First-principles data

portlandite CaH2O2 (+0.75% biaxial strain in the (0001) plane) was studied in PBE+D3(BJ), where its out-of-plane strain normal to (0001) equals -0.414 %.
Mg2PCl [R3m] (-2.4% biaxial strain in the (0001) plane) was studied in DFT-PBE, where its out-of-plane strain normal to (0001) equals 2.676 %.
Within PBE+D3(BJ), WSSe [P-3m1, no. 164] (+2% biaxial strain in the (0001) plane) is found to have an out-of-plane strain normal to (0001) of -0.675 %.
Within DFT-PBEsol, nickel monoboride [P6_3/mmc, no. 194] (+1% biaxial strain in the (0001) plane) is found to have an out-of-plane strain normal to (0001) of -1.130 %.
Within DFT-PBE, ordered Sn0.5Ge0.5Se [R-3m, no. 166] (-2.4% biaxial strain in the (0001) plane) is found to have an out-of-plane strain normal to (0001) of 2.238 %.
Mg2TiGeO6 [R3] (-1% biaxial strain in the (0001) plane) was studied in DFT (LDA), where its out-of-plane strain normal to (0001) equals 0.728 %.
CoNi3Si4 [R3] (+1.5% biaxial strain in the (0001) plane) was studied in DFT-PBE, where its out-of-plane strain normal to (0001) equals -1.345 %.
CaPt2Al9 [P6/mmm, no. 191] (+2% biaxial strain in the (0001) plane) was studied in DFT-PBE, where its out-of-plane strain normal to (0001) equals -2.884 %.
WC-type molybdenum mononitride (+0.8% biaxial strain in the (0001) plane) was studied in DFT (r2SCAN), where its out-of-plane strain normal to (0001) equals -0.502 %.
TaNbMoP3 [P3m1, no. 156] (-1% biaxial strain in the (0001) plane) was studied in DFT-PBEsol, where its out-of-plane strain normal to (0001) equals 0.771 %.
Ge2As2Te5 [P-3m1] (+0.8% biaxial strain in the (0001) plane) was studied in rev-vdW-DF2, where its out-of-plane strain normal to (0001) equals -0.878 %.
LaYAl2O6 [R32, no. 155] (-1.2% biaxial strain in the (0001) plane) was studied in DFT-PBEsol, where its out-of-plane strain normal to (0001) equals 0.621 %.